DFT results

Formula & Space group & Case & Method & Remark & Result \\
\hline
Ga$_3$P$_2$N & I$\bar{4}$m2 & - & PET-MAD-S 1.6 (machine-learned potential) & - & mean lattice thermal conductivity at 300 K 31.63 W/(m K); lattice thermal conductivity across the c axis at 300 K 32.80 W/(m K); mean lattice thermal conductivity at 300 K with a single isotope of each element 32.67 W/(m K) \\
B$_2$NP & P$\bar{4}$m2 & -1% uniaxial strain parallel to [001] & DFT (r2SCAN) & - & lattice constant a 2.908 Å; lattice constant c 4.095 Å; density 3.194 g/cm³; mean distance to the nearest neighbour 1.735 Å; shortest distance from N to its first shell of neighbours 1.686 Å; longest distance from N to its first shell of neighbours 1.686 Å \\
BaZn & Pm$\bar{3}$m & - & PBE+D3(BJ) & - & density of states within about 0.2 eV of the Fermi level 0.741 states/eV per atom; mean Fermi velocity 6.243 10⁵ m/s \\
rock salt InTe & - & pressure: 3 GPa & DFT (PBEsol) & without LO-TO splitting & top optical phonon 105 cm-1 \\